DFT results

At the r2SCAN level, rhombohedral Ca1 Ga1 Pt1 Zn1 in R3m shows an electronic DOS in a window of about ±0.2 eV centered on the Fermi energy of 0.441 states/eV per atom and an average v<sub>F</sub> of 6.232 10⁵ m/s.